Simulation summary

PBEsol predicts that In₂Ga₃P₅ (space group Cm) (+1.2% uniaxial strain along [010]) has a hole conductivity effective mass (directional harmonic mean) of 0.176 mₑ, a strain-induced change in total energy of 1.034 meV/atom and a σ (uniaxial, tension positive) of 1.308 GPa.